[rev-vdW-DF2] SiN adsorbed on Si-terminated tetragonal MoSi2(112) (remark: the surface itself rearranges): d(N_ads–Si_surf), shortest = 1.81 Å, d(N_ads–Mo_surf), shortest = 2.26 Å, minimum Si-Si bond length between adsorbate and surface = 2.45 Å, d(Si_ads–Mo_surf), shortest = 2.68 Å, N-Si bond length of the adsorbed species = 1.88 Å